First-principles data

- clean Si(001)-2×1, reaction Si3H8(g) → SiH(SiH3)2* + H* (dissociative adsorption) at neighbouring atoms of two dimers in one row (bare Si and bare Si), 2.36 nm² cell: r2SCAN+rVV10 transition-state interatomic distance of the Si–Si bond made in the reaction 2.96 Å, TS distance between the H and Si atoms that become bonded 1.71 Å, d(Si–H) at the TS (bond cleaved) 1.72 Å, lower bound on the magnitude of the imaginary frequency at the transition state 91 1/cm